We ran optB88-vdW//rev-vdW-DF2 on SiH2F2(ads) on CoSi2(111) with Si termination (remark: the same calculation in rev-vdW-DF2 missed its lab check on binding energies) and found that its harmonic Gibbs free energy of adsorption at 10 Pa and 200 °C is 0.81 eV, its harmonic Gibbs free energy of adsorption at 10 Pa and 300 °C is 1.02 eV and its harmonic Gibbs free energy of adsorption at 10 Pa and 400 °C is 1.23 eV.